First-principles data

GGA-PBE run on CdMg2O4Zn [P3m1, #156] finished: effective mass of electrons = 0.24 m0
DFT-LDA run on fluorite-type CoSi2 [Fm-3m] finished: D(E) averaged from about 0.2 eV below to about 0.2 eV above E_F = 0.331 states/eV per atom, avg. Fermi velocity v_F = 7.727 10⁵ m/s
SevenNet-0 (machine-learned potential) run on CoNiSi4 [P4/mmm, #123], (101) surface, 6.2 Å thick film finished: surface energy = 0.91 J/m²
HSEsol run on MoW3S8, sheet finished: calculated band gap = 2.24 eV
GGA-PBEsol run on MgSSe4Zn4 [R3m, #160], (11-20) surface, 4.0 Å thick film finished: surface energy = 0.34 J/m²
GGA-PBEsol run on SnSiC2 [P63mc], neutral Cu interstitial, 32-atom cell finished: maximum host-atom displacement Δr_max = 0.124 angstrom
MACE-MPA-0+D3(BJ) (machine-learned potential) run on Ge4N8SiSn [R3m, #160], neutral nitrogen vacancy (next to 2 Ge, 1 Si and 1 Sn), 28 atoms per supercell, pure elements as reference finished: energy of formation = 2.61 eV
GGA-PBE run on CGeSiSn [P3m1, #156], (11-20) surface, 7.5 Å thick film finished: ionisation energy = 4.55 eV